| compound | space group | case | functional | remark | result |
|---|---|---|---|---|---|
| ferroelectric orthorhombic hafnium(IV) oxide | - | N-Ti pair (N_O–Ti_Hf), charge 0, spin 1/2, on the O site with 3 Hf at a mean 2.10 Å, about C1 symmetry, nucleus: Hf with 6 O at 2.02 to 2.26 Å and 1 N at 2.26 Å, 2.26 Å from the atom with the most spin | DD-PBE0 on HSE06 geometries | this charge is never the stable one; the electron may be partly the host's own | net unpaired spin inside the atomic Voronoi polyhedron -0.005 electrons |
| reaction Ir(Me-amd)(CO)* → Ir(Me-amd)* + CO* on Si-terminated IrSi(011) (axes b < a < c) precovered with 15.3 Si per nm² | - | 1.57 nm² cell, Me-amd: N,N'-dimethylacetamidinate | harmonic transition-state theory on RPBE//rev-vdW-DF2 | the surface itself rearranges; the layer rearranges into a higher form than its reference, and a lower one may exist; the layer is metastable | log10 kb (s⁻¹ per site, unit coverages) at 300 °C 8.1 |
| an extra Rh atom in amorphous SiOₓ with x = 1.5 | - | mean over cells' lowest sites | r2SCAN+rVV10 on r2SCAN geometries | not checked against measurements; the glass is a bond-switching model; charge or spin leaves the guest in some cells; inside a band | charge-state transition level (3+/2+) referenced to the VBM -1.49 eV; charge-state transition level (2+/+) referenced to the VBM -0.49 eV |
| clean AlAs(001)-c(4×4)β | - | reaction H2(g) → H* + H* (dissociative adsorption) at the two atoms of one dimer (bare As and bare As), the dimer is the middle one of its block, 1.28 nm² cell | transition-state theory on r2SCAN+rVV10 | this method missed its lab check on barriers | decadic logarithm of the rate per available site in 1/s, from the gas phase over the barrier, at 1 Torr and 400 °C -11.1; decadic logarithm of the rate per available site in 1/s, from the gas phase over the barrier, at 1 Torr and 550 °C -8.3; decadic logarithm of the rate per available site in 1/s, from the gas phase over the barrier, at 1 Torr and 700 °C -6.4 |
| (001)-oriented polar orthorhombic Hf0.5Zr0.5O2 film (space group Pca2_1) between two short-circuited RuAl(110) electrodes | - | 8 cation layers, ordered alloy, CsCl-structure RuAl lattice-matched to the film, abrupt monodomain, P measured from cubic fluorite, top interface with an extra 1/2 N per outermost cation, polarization directed away from the top interface | PBEsol on r2SCAN+rVV10 geometries | not checked against measurements; includes any change in the interface's reconstruction | uncorrected reaction energy for N uptake by the stoichiometric interface from N2 at 0 K -0.83 eV per N added |
| diamond (carbon) | - | substitutional Ba, 1 × 10^20 defects per cm^3, each with charge +2 and 2 unpaired electrons, no phonon scattering by free carriers | r2SCAN + T-matrix and Boltzmann transport | this method missed its lab check on dopants that give free carriers; leaves out scattering by the defect's spin or reorientation | average phonon-defect scattering rate at 4 THz due to the mass difference only 9.7 ns⁻¹; average phonon-defect scattering rate at 6 THz due to the mass difference only 270 ns⁻¹; average phonon-defect scattering rate at 8 THz due to the mass difference only 640 ns⁻¹; average phonon-defect scattering rate at 12 THz due to the mass difference only 92 ns⁻¹; average phonon-defect scattering rate at 16 THz due to the mass difference only 58 ns⁻¹; average phonon-defect scattering rate at 24 THz due to the mass difference only 76 ns⁻¹ |
| MgO2Zn | Pmc2_1, no. 26 | substitutional Pb impurity at the Zn site, atomically ordered alloy | r2SCAN with HSE06 band edges | - | zero-phonon transition energy for hole capture by the q = 0 defect 2.06 eV; relaxation energy for hole capture in charge state 0 0.70 eV; average phonon energy for hole capture in charge state 0 53 meV; S (Huang–Rhys, lower bound) for h⁺ capture at q = 0 13.2; classical barrier for nonradiative hole capture in charge state 0 0.65 eV; emission FWHM at 300 K for hole capture in charge state 0 0.52 eV |
| LaSi2 | I41/amd | interstitial O next to a vacancy of La | r2SCAN | probably only metastable against splitting into two defects | relaxation volume V_rel calculated with a supercell of 216 lattice sites 2.1 Å^3; separation between the defect atom and its nearest Si neighbour 1.67 Å; distance from the O defect atom to the center of the vacant site 2.58 Å; Q_Bader(O), defect atom -1.53 e |
| Ge vacancy near the interface of pseudomorphic Si on Si0.75Ge0.25(001) | - | 7.5 angstroms inside the Si0.75Ge0.25 from interface 1, at a site with 2 Ge and 2 Si bonds | HSE06 | one site in one model; a nearby site is lower; a lower state of another sort isn't counted; includes a wider rearrangement of the stack; this method missed its lab check; includes rebonding | vertical transition level relative to the valence band maximum of Si0.75Ge0.25, q = -1 → -2 0.96 eV; lattice relaxation energy following the vertical -1 → -2 transition 0.20 eV; vertical transition level relative to the valence band maximum of Si0.75Ge0.25, q = -2 → -1 0.45 eV; lattice relaxation energy following the vertical -2 → -1 transition 0.30 eV; ΔQ (-1/-2) 24.7 amu^½ Å |
| indium gallium zinc oxide | P2/m, no. 10 | W-Zn pair (W_In–Zn_Ga), ordered-cation cell, In site, coordination number 6 (O), d_avg = 2.19 Å, M = 0 μB (q = +2), M = 1 μB (q = +1) | HISS | this method missed its lab check | charge-state transition level (2+/+) referenced to the VBM 2.72 eV; charge-state transition level (2+/+) under the CBM 1.32 eV |
| TaN(001)–amorphous Al2O3–TaN(001) junction | - | Al atom (bonded to 6 O at 1.85 to 2.18 Å; 3.8 Å into the amorphous Al2O3 from the electrode's outer plane) in a stack | r2SCAN ΔSCF | atoms' shifts narrowly missed their lab check; one small model of the interface; the stack has a lower, rebuilt form; the shift's zero is unsure by a few tenths of an eV; the frozen core made Al's shifts 12% off in test molecules | ΔEB(Al 2p) relative to the a-Al2O3 average taken 3–5.5 Å from the metal electrode -0.21 eV |
| Ga-Zn-O in the amorphous phase (Ga:Zn at. ratio 1:5) | - | Zn atom (bonded to 4 O at 1.92 to 2.08 Å) (the higher in coupling of 2 such), pristine structure from quench run 4 | r2SCAN | such values missed their lab check; a learned potential made the glass | ⁶⁷Zn quadrupolar coupling constant C_Q 25.5 MHz; asymmetry parameter η of the electric field gradient tensor 0.56 |